Computed values

Formula & Space group & Functional & Result \\
\hline
monoclinic Cu$_{2}$Ga$_{3}$ & C2/c & r²SCAN & ħω_p (intraband, unscreened) 6.52 eV; smallest principal Drude plasma energy ħω_p 6.28 eV; ħω of the lowest plasmon 14.44 eV; −Re(ε)/Im(ε) at a wavelength of 633 nm 0.67; solar absorptance α$_{s}$ (opaque) 24 %; daylight transmission at 10 nm thickness 14 % \\
orthorhombic LaZn$_{3}$In & Cmme & r²SCAN & ħω_p (intraband, unscreened) 4.71 eV; smallest principal Drude plasma energy ħω_p 4.63 eV; ħω of the lowest plasmon 12.25 eV; −Re(ε)/Im(ε) at a wavelength of 633 nm 0.11; solar absorptance α$_{s}$ (opaque) 40 %; daylight transmission at 10 nm thickness 24 % \\
tetragonal SmNiB$_{4}$ & I4/mmm & r²SCAN & ħω_p (intraband, unscreened) 2.77 eV; ħω of the lowest plasmon 18.85 eV; solar absorptance α$_{s}$ (opaque) 49 %; daylight transmission at 10 nm thickness 32 %; width of the hyperbolic region 0.00 eV; average interband contribution to Im(ε) in the 800–2500 nm range 29 \\
Mg8RhPd2 & C2/m & r²SCAN & ħω_p (intraband, unscreened) 5.60 eV; smallest principal Drude plasma energy ħω_p 4.91 eV; ħω of the lowest plasmon 11.98 eV; −Re(ε)/Im(ε) at a wavelength of 633 nm 1.2; solar absorptance α$_{s}$ (opaque) 25 %; daylight transmission at 10 nm thickness 34 % \\
tetragonal VCo$_{2}$Ni & P4/mmm & r²SCAN & ħω_p (intraband, unscreened) 3.83 eV; smallest principal Drude plasma energy ħω_p 3.72 eV; ħω of the lowest plasmon 11.88 eV; −Re(ε)/Im(ε) at a wavelength of 633 nm 0.10; solar absorptance α$_{s}$ (opaque) 33 %; daylight transmission at 10 nm thickness 8 % \\
orthorhombic Ho$_{2}$Au & Pnma & r²SCAN & ħω_p (intraband, unscreened) 2.58 eV; smallest principal Drude plasma energy ħω_p 2.32 eV; ħω of the lowest plasmon 13.09 eV; −Re(ε)/Im(ε) at a wavelength of 633 nm 0.04; solar absorptance α$_{s}$ (opaque) 47 %; daylight transmission at 10 nm thickness 28 % \\
tetragonal RhIr$_{3}$Ga$_{4}$ & P4/mmm & r²SCAN & ħω_p (intraband, unscreened) 5.02 eV; smallest principal Drude plasma energy ħω_p 4.92 eV; ħω of the lowest plasmon 19.82 eV; solar absorptance α$_{s}$ (opaque) 46 %; daylight transmission at 10 nm thickness 28 %; width of the hyperbolic region 0.00 eV \\
Co8Pd & I4/mmm & r²SCAN & ħω_p (intraband, unscreened) 6.80 eV; −Re(ε)/Im(ε) at a wavelength of 633 nm 0.46; solar absorptance α$_{s}$ (opaque) 28 %; daylight transmission at 10 nm thickness 20 %; average interband contribution to Im(ε) in the 800–2500 nm range 37 \\
monoclinic LiLaMg$_{11}$ & C2/m & r²SCAN & ħω_p (intraband, unscreened) 3.80 eV; smallest principal Drude plasma energy ħω_p 3.03 eV; ħω of the lowest plasmon 10.61 eV; −Re(ε)/Im(ε) at a wavelength of 633 nm 1.2; solar absorptance α$_{s}$ (opaque) 24 %; daylight transmission at 10 nm thickness 24 % \\
hexagonal LuOs$_{3}$B$_{2}$ & P6/mmm & r²SCAN & ħω_p (intraband, unscreened) 4.58 eV; smallest principal Drude plasma energy ħω_p 4.01 eV; ħω of the lowest plasmon 1.78 eV; optical transparency window width ΔE above the plasmon 0.00 eV; −Re(ε)/Im(ε) at a wavelength of 633 nm 0.82; solar absorptance α$_{s}$ (opaque) 37 % \\
Nb3Rh & Pm-3n & r²SCAN & ħω_p (intraband, unscreened) 3.86 eV; ħω of the lowest plasmon 10.46 eV; −Re(ε)/Im(ε) at a wavelength of 633 nm 0.14; solar absorptance α$_{s}$ (opaque) 32 %; daylight transmission at 10 nm thickness 11 %; average interband contribution to Im(ε) in the 800–2500 nm range 70 \\
monoclinic Y$_{3}$Ag$_{4}$Ga$_{2}$ & C2/m & r²SCAN & ħω_p (intraband, unscreened) 3.95 eV; smallest principal Drude plasma energy ħω_p 3.57 eV; ħω of the lowest plasmon 12.21 eV; −Re(ε)/Im(ε) at a wavelength of 633 nm 0.68; solar absorptance α$_{s}$ (opaque) 38 %; daylight transmission at 10 nm thickness 43 % \\